According to r2SCAN, an O atom (bonded to 2 In, 1 Ga and 1 Zn; 2.80 Å from the defect) at an O vacancy holding one H (charge +1; as H on metal; the missing O was bonded to 3 In and 1 Zn; nearest metals Zn at 1.8 Å, In at 2.1 Å, In at 2.4 Å, In at 2.5 Å and Ga at 3.6 Å) in amorphous InGaZnO4 (remark: such values missed their lab check; a learned potential made the glass) has a ¹⁷O QCC (C_Q) of 2.50 MHz and an EFG asymmetry parameter η of 0.69.
At the r²SCAN+rVV10 level, the etch step (*O)SiF3 + COF2(g) → *OCOF + SiF4(g) (COF2 breaking the last Si-O back bond; once the site has reacted with 1 HF) on a-SiO2 with F at an areal density of 4.1 × 10¹⁴ cm⁻² (at the Si atom initially coordinated to three F at 1.56, 1.57 and 1.57 Å and one O at 1.61 Å, breaking the 1.61 Å bond, 1.45 nm² supercell) (remark: not checked against measurements; one patch of a glass that a learned potential made; one site of one small amorphous model; the surface is metastable, as it has a lower form) shows a reactant adsorption energy (negative if bound) of -0.29 eV, an E_rxn (non-interacting products minus non-interacting reactants) of -0.28 eV, a rxn energy (sep. reactants → sep. products, best site found) of -0.41 eV, a reaction energy from separated reactants to adsorbed products of -0.70 eV and an E_des of the gaseous product of 0.43 eV.